Computed values

With PBE0-D3(BJ) on r²SCAN+rVV10 geometries, we obtain for the reaction Si-CH3 + HCl → Si-Cl + CH4 of one molecule with one Si-CH3 bond in amorphous SiC:H with a hydrogen content of 42 at.% (simulation cell Si40C44H60) (single typical site, bond length 1.89 Å, first shell of target Si: 4 C, of leaving C: 3 H and 1 Si, angles to the bond at C: 111°, 111°, 112°) (remark: the glass is a bond-switching model) a computed Γ-point band gap of the cell before the molecule is introduced of 4.67 eV, a computed supercell band gap at Γ with the unreacted molecule nearby of 4.68 eV, a computed E_LUMO − E_HOMO at Γ for the TS cell of 4.61 eV and a computed Γ-point band gap of the product supercell of 4.67 eV.

With a collision-limit estimate on ωB97M(2)//PBE0-D3(BJ), we obtain for the gas-phase reaction Sc(NHMe)3 → Sc(NHMe)2 + NHMe (remark: not checked against measurements) an upper-limit estimate of log10(k_∞ / s⁻¹) at T = 200 °C of -23.6, an upper-limit estimate of log10(k_∞ / s⁻¹) at T = 300 °C of -16.2 and an upper-limit estimate of log10(k_∞ / s⁻¹) at T = 400 °C of -11.0.

With ωB97M-V/SMD//B3LYP-D4 with no outer waters, we obtain for [AsCl4]⁻(aq) (distorted seesaw, singlet) a lowest Wiberg index of any arsenic–chlorine bond of 0.49 and a maximum As–Cl bond order (Wiberg) of 0.87.

Calculations on an In atom (bonded to 5 O; to 6 O without the defect; 2.43 Å from the defect) at an O vacancy (charge 0; the missing O was bonded to 1 In, 1 Ga and 1 Zn; nearest metals Ga at 1.6 Å, In at 2.4 Å, Zn at 2.5 Å, Zn at 2.8 Å and In at 3.0 Å) in InGaZnO4 (amorphous, quench rate = 270 K/ps) with HSE06 on r²SCAN geometries (remark: such values missed their lab check, which had only other elements; a learned potential made the glass; it may ionize in a larger cell; the sign means little, as η is near 1) yield a quadrupole coupling constant C_Q of ¹¹⁵In of 295 MHz.